First-principles data

SCAN+rVV10 predicts that a molybdenum atom occupying an aluminum lattice site (MoAl) in CaTi2O4-type Al<sub>2</sub>MgO<sub>4</sub> (sublattice concentration 1/12) has a net spin moment of the cell of 3.001 μB and a largest spin moment on one atom of 2.422 μB.